Calculated properties

According to HSE06 on r2SCAN geometries, an O atom (bonded to 2 In and 2 Zn; 3.33 Å from the defect) at interstitial H (charge -1; as a hydroxyl; nearest metals Zn at 2.0 Å, In at 2.4 Å, In at 2.7 Å, In at 2.7 Å and In at 3.0 Å) in a-InZnO (In:Zn = 1:1) (remark: such values missed their lab check; a learned potential made the glass; metals trap two of the electrons, and in HSE06 such forms are almost never as stable as charge +1) has a ¹⁷O quadrupolar coupling constant C_Q of -1.76 MHz.

At the r²SCAN level, wurtzite GaN with Be on 25% of the cation sites and Hf on 25% of the cation sites (stress-free, one quasi-random Ga24Be12Hf12N48 cell) (remark: not checked against measurements) shows a kt² of 7.5 %.

At the optB88-vdW//rev-vdW-DF2 level, the reaction Ni(iPr-amd)2(g) + 2 SiH3CH3(g) → NiSi2(s) + 2 CH3CH(CH3)NCCH2(g) + 2 CH3CN(g) + 2 C2H2(g) + 9 H2(g) (iPr-amd: N,N'-diisopropylacetamidinate) (remark: this method missed its lab check, putting depositions too far uphill) shows a reaction energy from total electronic energies of 11.34 eV, a Gibbs free energy of reaction at 200 °C and 1 bar partial pressure of each gas of 1.45 eV, a Gibbs free energy of reaction at 300 °C and 1 bar partial pressure of each gas of -0.23 eV and a Gibbs free energy of reaction at 400 °C and 1 bar partial pressure of each gas of -1.93 eV.

According to PBEsol on HSE06 geometries, an O vacancy (charge 0; 1.3 Å into the amorphous Si4O5N2 from the interface; nearest its centre are Si at 1.4 Å, Si at 1.5 Å and N at 2.5 Å) in a stack of Si4O5N2 layer on the (001) surface of silicon (remark: atoms' shifts narrowly missed their lab check; one small model of the interface) has a defect-induced initial-state Si 2p core-level shift for one atom 2.9 Å from the defect center of 0.12 eV, a defect-induced initial-state Si 2p core-level shift for one atom 3.1 Å from the defect center of -0.02 eV, a defect-induced O 1s core-level binding energy shift (initial-state approximation, mean of 2 atoms at 3.2 Å from the defect centre) of 0.03 eV, a defect-induced initial-state N 1s core-level shift for one atom 3.2 Å from the defect center of 0.03 eV, a defect-induced initial-state Si 2p core-level shift for one atom 3.2 Å from the defect center of 0.01 eV and a defect-induced initial-state Si 2p core-level shift for one atom 3.4 Å from the defect center of -0.10 eV.

According to r²SCAN, a free-standing 0.46 nm diameter [100] nanowire of MoSi2 in I4/mmm (4 atoms per repeat, as Mo2Si2) (remark: magnetic here, unlike the bulk, perhaps spuriously; functionals differ widely on its moments; another spin state competes) has a largest local magnetic moment on any atom of 0.56 μB, a minimum atomic magnetic moment m_min (negative when opposite to the largest moment) of 0.04 μB and a net total of the atom-resolved magnetic moments (4-atom cell) of 1.20 μB.

At the harmonic transition-state theory on r2SCAN+rVV10//rev-vdW-DF2 level, the elementary step CH3CHCH2* → CH2CHCH2* + H* on CO-covered Rh(111) with 9.9 preadsorbed CO per nm² (lateral cell area: 1.01 nm²) (remark: the same calculation in rev-vdW-DF2 missed its lab check on clean surfaces' barriers; any barrier to entering the layer is left out; the slab's lower magnetic state isn't used) shows a log10 of the reactive sticking probability at 300 °C, assuming no blocking by the layer of -1.1.

At the r2SCAN+rVV10 level, anatase TiO2 with 1 Be for Ti and 2 interstitial H in 16 formula units (lowest arrangement found, stress-free, space group P1, the ideal anatase cell's axes a ≤ b) (remark: not checked against measurements) shows an a-axis lattice constant of 3.771 angstrom, a b-axis lattice constant of 3.786 angstrom, a length of lattice vector c of 9.532 angstrom, a cell volume per formula unit of 34.01 Å3 and a largest deviation of α, β or γ from 90° of 0.5 °.

At the dielectric-dependent range-separated hybrid r2SCAN level, substitutional In on the Mo site in freestanding 2H-MoTe2 monolayer shows an equilibrium charge state at midgap of 0.00 e, a largest stable q (signed) of 1 e and a q_min (stable charge states) of -2 e.

At the CCSD(T)//ωB97X-D3(BJ) level, dissociative electron attachment to gas-phase IrBr(CO)3 yielding Ir(CO)3⁻ + Br (remark: not checked against measurements) shows a thermodynamic energy threshold E_thr at 0 K of 0.93 eV.

According to HISS, threefold-coordinated Ge atom bonded to two Ge and one O, close to the SiO2/Ge(001) interface (0.6 Å into the Ge from interface 1, total charge 0, reaction: Ge-H → bare Ge + H in a nearby bond) (remark: one path at one site in one model; not checked against measurements) has a forward barrier height of 2.21 eV, an Ea,rev of 0.68 eV and a ΔE_rxn of 1.53 eV.

According to r²SCAN, N on O's site next to a vacancy of O in InGaZnO4 in P2/m (Ga and Zn ordered in rows, charge +1, Cs symmetry, atom: the defect's N, with 2 Ga and 2 Zn as neighbours) has a single-atom spring constant k_max along the stiffest direction with all other atoms clamped of 29.9 eV/Å², a second-largest eigenvalue of the single-atom Hessian (all other atoms frozen) of 13.8 eV/Å² and a lowest eigenvalue of the single-atom Hessian (all other atoms frozen) of 13.4 eV/Å².

At the r2SCAN+rVV10 level, the reaction AlMe3 → C3H8Al* + H* (by C-H scission, with the H going to the surface's N; AlMe3 = trimethylaluminium) on bare TiN(100) surface (slab cell with a surface area of 1.16 nm²) (remark: this method missed its lab check on barriers) shows an activation barrier from the adsorbed state of 1.50 eV and an apparent barrier (transition state vs. separated reactants) of -0.65 eV.

According to r2SCAN+rVV10, the reaction [C4H9O3P]H* + MoO2Cl2 → [C4H9O3P]MoO2Cl* + HCl at a full inhibitor layer of butylphosphonic acid (bound by BuPO3H2 + OH* → PC4H10O3* + H2O; 0.7 per nm²) on methylated amorphous SiO2 with 2.8 Si-CH3/nm² and 1.4 OH/nm² (model of SiOCH) (slab cell with a surface area of 1.45 nm²) (remark: not checked against measurements; from a constrained structure, not a true saddle; one patch of a glass that a learned potential made; the constraint may raise the top; the slab may have a lower form) has an apparent barrier (transition state vs. separated reactants) of -0.31 eV and an activation barrier from the adsorbed state of 0.61 eV.

At the r2SCAN-D4//ωB97X-D3(BJ) level, gaseous Ru(O2CH)3 (name: tris(formato)ruthenium) (remark: not checked against measurements) shows a vertical ionization potential of 8.70 eV, an adiabatic ionization energy of 8.54 eV, a vertical electron affinity of 1.74 eV, an electron affinity (adiabatic) of 1.97 eV and an anion VDE of 2.21 eV.

According to PBE0-D3(BJ), gaseous CoF2 has a dipole moment μ of 0.00 D, a HOMO energy of -8.89 eV, a theoretical energy gap between the HOMO and LUMO of 4.93 eV, a vibrational energy at 0 K of 10.2 kJ mol⁻¹ and a standard molar entropy at 298 K of 261 J/(mol K).

At the PBEsol (partly with r2SCAN force constants) + T-matrix and Boltzmann transport level, selenium on the oxygen site (SeO) in beta-Ga2O3 in C2/m (neutral defect on the three-coordinate oxygen site adjoining two Ga-centered octahedra, averaged over crystal directions) (remark: the same calculation in r2SCAN missed its lab check) shows a phonon thermal conductivity at 300 K and a defect density of 1 × 10¹⁷ cm⁻³ of 17.0 W m⁻¹ K⁻¹, a lattice thermal conductivity κL (300 K, 1e18 defects/cm³) of 16.9 W m⁻¹ K⁻¹, a lattice thermal conductivity (LTC) with 1 × 10^19 defects/cm^3 at T = 300 K of 16.7 W m⁻¹ K⁻¹, a lattice thermal conductivity (LTC) with 1 × 10^20 defects/cm^3 at T = 300 K of 14.8 W m⁻¹ K⁻¹ and a phononic thermal conductivity at 300 K with 1 × 10²¹ defects per cubic centimetre of 9.39 W m⁻¹ K⁻¹.